DFT results

orthorhombic InBNAs [Amm2] / r²SCAN+D3(BJ) / atomic volume: 19.3 A^3/atom
rhombohedral Rh$_5$Mg [R32] / LDA / atomic volume: 13.5 A^3/atom
tetragonal InAsS$_4$ [I$\bar{4}$] / GGA-PBEsol / atomic volume: 25.1 A^3/atom
PdMgSn [F-43m] / GGA-PBEsol / atomic volume: 20.6 A^3/atom
trigonal Al$_2$LaBaGe$_2$ [P$\bar{3}$m1] / PET-OMat-S (machine-learned potential) / atomic volume: 26.2 A^3/atom
GaAl3N2As2 [Cm] / HSEsol / atomic volume: 15.4 A^3/atom
Ga5Al3Sb4As4 [Amm2] / HSE / atomic volume: 25.9 A^3/atom
cubic AlIrRuMg [F$\bar{4}$3m] / HSE / atomic volume: 13.8 A^3/atom